DFT-r2SCAN gives TiGd<sub>2</sub>O<sub>5</sub> [No. 62] a crystallographic density D<sub>x</sub> of 6.60 g/cm^3 and an energy of cohesion of 7.03 eV atom⁻¹.
DFT-r2SCAN predicts that AlBe<sub>2</sub>LiP<sub>2</sub>Se [No. 173] has an incompressibility of 79 GPa.
PBEsol+DMFT at 600 K with U = 6.6 eV, J = 0.82 eV and a fixed double counting predicts that CoCaC [No. 131] (u: 6.6, j: 0.82, double counting: fixed, bands: pbesol, kelvin: 600) has a relative DMFT spectral weight of the magnetic ions at the poorer gap edge (taken as 0 for no gap or a gap set by a wide band) of 0.00 %.
r2SCAN+DMFT at 600 K with a fixed double counting, paramagnetic gives Ir<sub>6</sub>MnW<sub>5</sub> [No. 25] (double counting: fixed, bands: r2scan, kelvin: 600) a DMFT-calculated electronic gap of the paramagnet of 0.0 eV, a ratio of the DMFT effective mass to the band mass of 1.31, a Sommerfeld parameter γ per f.u. in dynamical mean-field theory (DMFT) of 21.6 mJ/(mol K²), a DMFT local moment m<sub>loc</sub> on long timescales of 1.00 μB and a DMFT instantaneous local magnetic moment of 2.35 μB.
r2SCAN+rVV10 predicts that Hf3P2S3 [C2/m] (remark: the magnetic order is undecided) has a maximum local moment m<sub>max</sub> of 0.13 μB, a volume magnetization μ<sub>0M</sub> of 0.05 T and a Fermi-level spin polarization magnitude of 2 %.
DFT-r2SCAN gives Zr<sub>2</sub>Cu<sub>2</sub>O<sub>5</sub> [No. 2] a crystallographic density D<sub>x</sub> of 6.18 g/cm^3, an energy above the lowest-energy combination of other phases of 73 meV per atom and an energy of cohesion of 6.30 eV atom⁻¹.
DFT-r2SCAN gives the (0001) surface of Pb<sub>2</sub>Ni<sub>3</sub>S<sub>2</sub> [No. 166] an E<sub>ads</sub>(H) from r2SCAN of -0.11 eV.
DFT-r2SCAN predicts that the (11-20) surface of WFe2 [P63/mmc] has a work function of 4.24 eV.
DFT-r2SCAN gives the (231) surface of Au<sub>4</sub>Ti [No. 87] a surface energy σ of 1.28 J/m2.
DFT-HSE06 gives SrBPO<sub>5</sub> [No. 144] a formation energy from the elements of -2.81 eV atom⁻¹.
DFT-r2SCAN predicts that Pt<sub>2</sub>TaB [No. 164] has a V/N of 13.7 A^3/atom.
DFT-HSE06 gives YMn2CmO3Se2 [C222] a calculated band-gap energy of 2.97 eV.
r2SCAN+U gives Cu2Co3O5 [Pc] a maximum local moment m<sub>max</sub> of 2.32 μB, a volume magnetization μ<sub>0M</sub> of 0.00 T and an E(lowest non-FM order) − E(FM) of -106 meV per magnetic atom.
DFT-r2SCAN gives the (02-21) surface of Fe<sub>3</sub>Lu [No. 166] a surface energy σ of 1.90 J/m2.
DFT-r2SCAN gives SnIrNiMnV<sub>4</sub> [No. 47] a formation energy from the elements of -0.26 eV atom⁻¹.
DFT-r2SCAN predicts that Be<sub>4</sub>LiP<sub>3</sub> [No. 119] has a formation energy from the elements of -0.43 eV atom⁻¹.